crystal, symmetry, case, method, mean distance to the nearest neighbour [Å], distance between the film's outermost nuclei [Å], shortest distance between two atoms [Å]
InGaTe3, P21/c, "(001) surface, 5.5 Å film", HSE06, 2.633, 5.385, 2.564